DFT results

Within r2SCAN, an O atom (bonded to 1 In and 3 Zn; 3.70 Å from the defect) at interstitial H (charge +1; as a hydroxyl; nearest metals Ga at 2.3 Å, Zn at 2.6 Å, Zn at 2.9 Å, Zn at 3.6 Å and Zn at 3.6 Å) in low-density non-crystalline InGaZnO4 (mass density 5.53 g/cm³) (remark: such values missed their lab check; a learned potential made the glass; includes a lasting rearrangement of the glass) is found to have a quadrupole coupling C_Q of ¹⁷O of 1.67 MHz and a field-gradient asymmetry η of 0.70.

Within r2SCAN, an O atom (bonded to 1 In, 1 Ga and 1 Zn; 3.66 Å from the defect) at interstitial H (charge +1; as a hydroxyl; nearest metals Ga at 2.4 Å, In at 2.7 Å, In at 2.7 Å, Ga at 3.0 Å and Zn at 3.3 Å) in amorphous In-Ga-Zn oxide (In:Ga:Zn = 1:3:2) (remark: such values missed their lab check; a learned potential made the glass) is found to have a quadrupole coupling C_Q of ¹⁷O of 5.19 MHz and a field-gradient asymmetry η of 0.62.

An O atom (bonded to 3 Ga at 1.87 to 1.88 Å) in amorphous Ga2O3 (defect-free, quenched sample 4) was studied in r2SCAN (remark: such values missed their lab check; a learned potential made the glass), where its quadrupole coupling C_Q of ¹⁷O equals 6.22 MHz and its field-gradient asymmetry η equals 0.42.

Within r²SCAN with semicore states, an O atom (bonded to 1 Ga and 2 Zn at 1.81 to 1.90 Å) in amorphous In-Ga-Zn oxide (In:Ga:Zn = 3:1:2) (defect-free, quenched sample 7) (remark: such values missed their lab check; a learned potential made the glass) is found to have a quadrupole coupling C_Q of ¹⁷O of 5.26 MHz.

Within LAK on r²SCAN geometries, an O atom (bonded to 2 In and 2 Zn; 3.82 Å from the defect) at interstitial H (charge +1; as a hydroxyl; nearest metals Zn at 2.5 Å, Zn at 2.6 Å, Zn at 2.6 Å, Zn at 2.9 Å and Zn at 3.0 Å) in amorphous In-Ga-Zn-O (In:Ga:Zn = 1:1:2) (remark: such values missed their lab check; a learned potential made the glass; includes a lasting rearrangement of the glass) is found to have a quadrupole coupling C_Q of ¹⁷O of 1.62 MHz.

Within HSE06 on r²SCAN geometries, an O atom (bonded to 2 Ga and 1 Zn; 3.29 Å from the defect) at an O vacancy (charge 0; the missing O was bonded to 1 In and 2 Ga; nearest metals Ga at 1.4 Å, Ga at 1.7 Å, In at 2.3 Å, Ga at 3.5 Å and Zn at 3.6 Å) in amorphous In-Ga-Zn-O (In:Ga:Zn = 2:3:1) (remark: such values missed their lab check; a learned potential made the glass; the sign means little, as η is near 1) is found to have a quadrupole coupling C_Q of ¹⁷O of -5.09 MHz.

Within HSE06 on r²SCAN geometries, an O atom (bonded to 4 In; 3.97 Å from the defect) at interstitial H (charge -1; as a hydroxyl; nearest metals In at 2.6 Å, In at 2.7 Å, In at 2.8 Å, In at 2.9 Å and In at 3.1 Å) in non-crystalline In-Ga oxide of metal composition In:Ga = 3:1 (remark: such values missed their lab check; a learned potential made the glass; it may ionize in a larger cell; metals trap two of the electrons, and in HSE06 such forms are almost never as stable as charge +1) is found to have a quadrupole coupling C_Q of ¹⁷O of -2.06 MHz.

An O atom (bonded to 2 In and 1 Ga; 3.89 Å from the defect) at interstitial H (charge +1; as a hydroxyl; nearest metals Ga at 2.3 Å, Ga at 2.4 Å, Ga at 2.6 Å, Zn at 2.7 Å and In at 2.7 Å) in amorphous In-Ga-Zn-O (In:Ga:Zn = 2:2:1) was studied in HSE06 on r²SCAN geometries (remark: such values missed their lab check; a learned potential made the glass), where its quadrupole coupling C_Q of ¹⁷O equals 5.08 MHz.

An O atom (of a hydroxyl; neighbours In at 2.14 Å (which has 6 O), In at 2.18 Å (6 O), In at 2.22 Å (6 O); H at 1.020 Å; 1.02 Å from the defect) at interstitial H (charge -1; as a hydroxyl; nearest metals Zn at 2.4 Å, Zn at 2.6 Å, Ga at 2.7 Å, In at 2.8 Å and In at 2.8 Å) in amorphous In-Ga-Zn-O (In:Ga:Zn = 4:2:3) was studied in r2SCAN (remark: such values missed their lab check; a learned potential made the glass; metals trap two of the electrons, and in HSE06 such forms are almost never as stable as charge +1), where its quadrupole coupling C_Q of ¹⁷O equals -3.59 MHz and its field-gradient asymmetry η equals 0.37.

Within LAK on r²SCAN geometries, an O atom (of a hydroxyl; neighbours In at 2.16 Å (which has 6 O), In at 2.16 Å (6 O), Zn at 2.39 Å (5 O); H at 0.985 Å; 0.98 Å from the defect) at interstitial H (charge +1; as a hydroxyl; nearest metals Zn at 2.2 Å, In at 2.5 Å, In at 2.6 Å, In at 2.7 Å and In at 2.9 Å) in amorphous In-Ga-Zn oxide (In:Ga:Zn = 10:1:1) (remark: such values missed their lab check; a learned potential made the glass) is found to have a quadrupole coupling C_Q of ¹⁷O of -5.02 MHz and a field-gradient asymmetry η of 0.07.

Within HSE06 on r²SCAN geometries, an O atom (bonded to 4 In at 2.15 to 2.24 Å) in non-crystalline In-Ga oxide of metal composition In:Ga = 1:1 (pristine structure from quench run 4) (remark: such values missed their lab check; a learned potential made the glass) is found to have a quadrupole coupling C_Q of ¹⁷O of 2.85 MHz.

Within LAK on r²SCAN geometries, an O atom (bonded to 4 Zn; 3.19 Å from the defect) at interstitial H (charge +1; as a hydroxyl; nearest metals Zn at 2.5 Å, Zn at 2.7 Å, Zn at 2.8 Å, Ga at 2.8 Å and Ga at 3.1 Å) in non-crystalline Ga-Zn oxide of metal composition Ga:Zn = 1:2 (remark: such values missed their lab check; a learned potential made the glass; includes a lasting rearrangement of the glass) is found to have a quadrupole coupling C_Q of ¹⁷O of 2.50 MHz.

Within r2SCAN, an O atom (bonded to 2 In and 1 Zn; 3.70 Å from the defect) at interstitial H (charge -1; as H on metal; nearest metals Zn at 1.7 Å, Zn at 1.8 Å, In at 2.8 Å, Zn at 2.9 Å and Zn at 3.1 Å) in non-crystalline In-Zn oxide of metal composition In:Zn = 1:1 (remark: such values missed their lab check; a learned potential made the glass; usually not the lowest form at this charge) is found to have a quadrupole coupling C_Q of ¹⁷O of 4.56 MHz and a field-gradient asymmetry η of 0.38.

Within r²SCAN with semicore states, an O atom (bonded to 3 In at 2.06 to 2.13 Å) in amorphous In-Ga-Zn-O (In:Ga:Zn = 4:1:1) (pristine structure from quench run 1) (remark: such values missed their lab check; a learned potential made the glass) is found to have a quadrupole coupling C_Q of ¹⁷O of 4.06 MHz.

Within LAK on r²SCAN geometries, an O atom (bonded to 1 Ga and 2 Zn; 2.64 Å from the defect) at interstitial H (charge +1; as a hydroxyl; nearest metals Zn at 2.4 Å, Zn at 2.5 Å, Zn at 2.7 Å, Ga at 2.9 Å and In at 2.9 Å) in amorphous In-Ga-Zn-O (In:Ga:Zn = 1:3:6) (remark: such values missed their lab check; a learned potential made the glass; the sign means little, as η is near 1) is found to have a quadrupole coupling C_Q of ¹⁷O of -2.67 MHz.

Within r2SCAN, an O atom (bonded to 3 In and 1 Zn; to 2 In, 1 Ga and 1 Zn without the defect; 3.37 Å from the defect) at interstitial H (charge +1; as a hydroxyl; nearest metals Zn at 2.4 Å, Zn at 2.4 Å, In at 2.7 Å, In at 2.8 Å and In at 2.8 Å) in amorphous In-Ga-Zn-O (In:Ga:Zn = 2:1:3) (remark: such values missed their lab check; a learned potential made the glass) is found to have a quadrupole coupling C_Q of ¹⁷O of 1.49 MHz and a field-gradient asymmetry η of 0.65.

Within LAK on r²SCAN geometries, an O atom (bonded to 1 Ga and 2 Zn at 1.85 to 1.99 Å) in amorphous In-Ga-Zn-O (In:Ga:Zn = 5:1:6) (pristine structure from quench run 2) (remark: such values missed their lab check; a learned potential made the glass; the sign means little, as η is near 1) is found to have a quadrupole coupling C_Q of ¹⁷O of 2.14 MHz.

An O atom (bonded to 2 Ga and 1 Zn; to 3 Ga and 1 Zn without the defect; 1.91 Å from the defect) at an O vacancy holding one H (charge +1; as H on metal; the missing O was bonded to 3 Ga; nearest metals Ga at 1.7 Å, Ga at 1.8 Å, Ga at 2.2 Å, Ga at 3.5 Å and Ga at 3.5 Å) in non-crystalline Ga-Zn oxide of metal composition Ga:Zn = 5:1 was studied in HSE06 on r²SCAN geometries (remark: such values missed their lab check; a learned potential made the glass), where its quadrupole coupling C_Q of ¹⁷O equals 5.74 MHz.

An O atom (bonded to 3 In; 2.79 Å from the defect) at interstitial H (charge -1; as a hydroxyl; nearest metals In at 2.6 Å, In at 2.7 Å, In at 2.7 Å, In at 3.2 Å and In at 3.2 Å) in amorphous In2O3 was studied in r2SCAN (remark: such values missed their lab check; a learned potential made the glass; it may ionize in a larger cell; metals trap two of the electrons, and in HSE06 such forms are almost never as stable as charge +1; includes a lasting rearrangement of the glass), where its quadrupole coupling C_Q of ¹⁷O equals 4.43 MHz and its field-gradient asymmetry η equals 0.59.